| formula | space group | case | theory | remark | result |
|---|---|---|---|---|---|
| orthorhombic Ga₃Al₃Rh₄Ir₂ | Pmmm | +1.6% uniaxial strain along [100] | r2SCAN meta-GGA | - | energy relative to the unstrained cell 1.859 meV/atom; uniaxial stress, positive in tension 2.269 GPa |
| In5GaP6 | P3m1 | +2% biaxial strain in the (0001) plane, other dimensions held | GGA-PBEsol | - | energy relative to the unstrained cell 9.518 meV/atom; mean in-plane stress, positive in tension 2.986 GPa |
| eta2-CuAl | - | +0.75% biaxial strain in the (001) plane | EAM (force field) | - | energy relative to the unstrained cell 1.218 meV/atom; mean in-plane stress, positive in tension 1.991 GPa |
| monoclinic TiW₂S₅Te | Cm | +1% biaxial strain in the (001) plane, other dimensions held | PET-OMat-S+D3(BJ) (machine-learned potential) | - | energy relative to the unstrained cell 1.585 meV/atom; mean in-plane stress, positive in tension 1.327 GPa |
| monoclinic C₇H₈N₄S | P2₁ | -3% biaxial strain in the (001) plane | r2SCAN+D3(BJ) | - | energy relative to the unstrained cell 1.654 meV/atom; mean in-plane stress, positive in tension -1.026 GPa |
| triclinic C₄H₅N₃O₅ | P1̄ | +1.5% biaxial strain in the (001) plane | r2SCAN+D3(BJ) | - | energy relative to the unstrained cell 0.480 meV/atom; mean in-plane stress, positive in tension 0.548 GPa |
| rhombohedral Ni₃Co₆NbTi₂ | R3m | +1% biaxial strain in the (11-20) plane | HSE06 hybrid DFT | - | energy relative to the unstrained cell 3.179 meV/atom; mean in-plane stress, positive in tension 4.416 GPa |
| trigonal ordered Cd₀.₅Zn₀.₅S | P3m1 | +2% biaxial strain in the (0001) plane, other dimensions held | Stillinger-Weber (force field) | - | energy relative to the unstrained cell 10.31 meV/atom; mean in-plane stress, positive in tension 3.603 GPa |
| Fe3Sn | P63/mmc | +1% biaxial strain in the (10-10) plane, other dimensions held | HSE06 hybrid DFT | doubtful | energy relative to the unstrained cell 2.454 meV/atom; mean in-plane stress, positive in tension 2.621 GPa |
| orthorhombic TiHfGe₂O₈ | Imm2 | +1.5% biaxial strain in the (001) plane, other dimensions held | GGA-PBEsol | doubtful: two programs disagree under PBEsol | energy relative to the unstrained cell 6.166 meV/atom |
| trigonal Ti₆O | P3̄1m | -3.6% biaxial strain in the (11-20) plane, other dimensions held | r2SCAN meta-GGA | doubtful | energy relative to the unstrained cell 44.49 meV/atom |
| trigonal Zn₅Hg₃S₅Se₃ | P3m1 | -0.5% biaxial strain in the (0001) plane | MACE-MPA-0 (machine-learned potential) | - | energy relative to the unstrained cell 0.349 meV/atom; mean in-plane stress, positive in tension -0.471 GPa |
| tetragonal Ru₄YSi₆ | I4̄2m | -4.5% uniaxial strain along [110] | MACE-MPA-0 (machine-learned potential) | - | energy relative to the unstrained cell 8.719 meV/atom; uniaxial stress, positive in tension -3.559 GPa |
| MgZnO2 | P3m1 | -3% uniaxial strain along [11-20] | r2SCAN meta-GGA | - | energy relative to the unstrained cell 4.453 meV/atom; uniaxial stress, positive in tension -4.002 GPa |
| orthorhombic Ga₃Sc₂ | Immm | +0.5% biaxial strain in the (100) plane | PET-OMAD-S (machine-learned potential) | - | energy relative to the unstrained cell 0.405 meV/atom; mean in-plane stress, positive in tension 0.712 GPa |
| tetragonal BeCN₂ | I4̄2d | -0.75% biaxial strain in the (001) plane | PET-MAD-S 1.6 (machine-learned potential) | - | energy relative to the unstrained cell 0.379 meV/atom; mean in-plane stress, positive in tension -0.878 GPa |
| orthorhombic AgAlS₂ (silver aluminum disulfide) | Pna2₁ | +3% uniaxial strain along [001] | r2SCAN meta-GGA | - | energy relative to the unstrained cell 5.082 meV/atom; uniaxial stress, positive in tension 2.611 GPa |
| orthorhombic HfTe₅ (hafnium pentatelluride) | Cmcm | -4.5% uniaxial strain along [100] | r2SCAN+D3(BJ) | - | energy relative to the unstrained cell 17.05 meV/atom; uniaxial stress, positive in tension -4.111 GPa |
| trigonal Ge₅SnS₅Se | P3m1 | -4.5% biaxial strain in the (10-10) plane, other dimensions held | GGA-PBEsol | - | energy relative to the unstrained cell 38.97 meV/atom; mean in-plane stress, positive in tension -7.704 GPa |
| zinc-blende beryllium telluride | - | +6.75% shear strain between [110] and [001] | GGA-PBEsol | - | energy relative to the unstrained cell 15.95 meV/atom; shear stress 3.432 GPa |
| tetragonal ordered HgS₀.₄Te₀.₆ | I4̄m2 | +1.12% shear strain between [001] and [110] | SG4 | - | energy relative to the unstrained cell 0.169 meV/atom; shear stress 0.157 GPa |
| triclinic HgZn₂Te₃ | P1 | +1.2% uniaxial strain along [001] | r2SCAN meta-GGA | - | energy relative to the unstrained cell 0.727 meV/atom; uniaxial stress, positive in tension 0.674 GPa |
| cubic InFeRuNb | F4̄3m | +3% biaxial strain in the (001) plane | LAK | - | energy relative to the unstrained cell 28.78 meV/atom; mean in-plane stress, positive in tension 9.579 GPa |
| rhombohedral Ga₂Co₄MnV | R3̄m | -1.5% biaxial strain in the (0001) plane | PET-OMat-S (machine-learned potential) | - | energy relative to the unstrained cell 6.322 meV/atom; mean in-plane stress, positive in tension -5.788 GPa |